| formula | symmetry | system | theory | remark | result |
|---|---|---|---|---|---|
| monoclinic HfO2 | P21/c | Mo on Hf's site, net spin 2 μB at charge -2 and 1 μB at charge -3 | HISS | one charge is never the lowest (negative U); one charge would lose its carrier to a band | mass-weighted displacement ΔQ between the charge states (-2/-3) 5.07 amu^½ Å; largest displacement of an atom between the charge states (-2/-3) 0.39 Å |
| 4H-silicon carbide | P6₃mc, #186 | tungsten interstitial, net spin moment: 1 μB for charge +1, 0 μB for charge 0 | HISS | - | mass-weighted displacement ΔQ between the charge states (+1/0) 1.52 amu^½ Å; largest displacement of an atom between the charge states (+1/0) 0.10 Å |